Simulation summary

KNa$_{2}$Au$_{3}$C$_{6}$ [C2/m]; DFT (r2SCAN); energy of formation 0.13 eV per atom
K$_{2}$CuCl [Cmcm]; DFT (r2SCAN); energy of formation -0.91 eV per atom
RuCu$_{3}$Ni$_{2}$ [P3m1]; PET-OMat-S (machine-learned potential); energy of formation 0.14 eV per atom
Cu2ZnGeSe3Te [Cm]; optB86b-vdW (remark: doubtful: it includes the strain energy of another functional's geometry); energy of formation -0.27 eV per atom
Sc4AsP2Te [Cmmm]; DFT-PBEsol; energy of formation -1.42 eV per atom
FrCsAgGaCl$_{6}$ [F$\bar{4}$3m]; r2SCAN+rVV10+SOC; energy of formation -1.69 eV per atom
LiInS$_{2}$ [I4/mcm]; optB88-vdW; energy of formation -0.94 eV per atom
In2S3 [R-3c]; DFT (r2SCAN); energy of formation -0.77 eV per atom [expt.: In2S3 (I41/amd): formation enthalpy -0.7375 eV/atom (298 K)]
Ge$_{2}$C$_{3}$ [Imma]; PET-OMAD-S (machine-learned potential); energy of formation 0.81 eV per atom
KAlSi [P$\bar{6}$m2]; DFT (r2SCAN); energy of formation -0.10 eV per atom
Ba4MgS5 [R-3m]; DFT-PBEsol; energy of formation -1.95 eV per atom
HfZr3Pd8 [Immm]; DFT-PBEsol; energy of formation -0.78 eV per atom
InAlS$_{3}$ [Cmc2$_{1}$]; r2SCAN+D3(BJ); energy of formation -1.09 eV per atom
In$_{6}$AsP$_{2}$Sb$_{3}$ [C2/m]; PET-OMAD-S (machine-learned potential); energy of formation -0.02 eV per atom
K$_{2}$PdS$_{2}$ [Cmc2$_{1}$]; SevenNet-0 (machine-learned potential); energy of formation -0.89 eV per atom
ordered CdSnS$_{1.5}$Se$_{0.5}$ [R3m]; DFT-PBEsol; energy of formation -0.50 eV per atom
SrCo$_{2}$CuO$_{4}$ [P4/mmm]; hybrid DFT (HSE06) (remark: doubtful: the cell isn't fully relaxed); energy of formation -1.56 eV per atom
BiSbTe$_{3}$ [P2/m]; DFT (LDA); energy of formation -0.16 eV per atom
HfTa$_{2}$Nb$_{3}$C$_{6}$ [P4/mmm]; PET-MAD-S 1.6 (machine-learned potential); energy of formation -0.79 eV per atom
TiV$_{2}$CN$_{2}$ [Cm]; rev-vdW-DF2 (remark: doubtful: it includes the strain energy of another functional's geometry); energy of formation -1.06 eV per atom
CdSnO3 [C2/m]; rVV10; energy of formation -1.48 eV per atom
Y$_{3}$Ag$_{4}$InS$_{8}$ [C2/m]; MACE-MPA-0 (machine-learned potential); energy of formation -1.06 eV per atom
ScCuOS [R$\bar{3}$m]; MACE-MPA-0 (machine-learned potential); energy of formation -1.97 eV per atom
ordered MgSn$_{2}$S$_{2.5}$Se$_{0.5}$ [Pmm2]; DFT (r2SCAN); energy of formation -0.76 eV per atom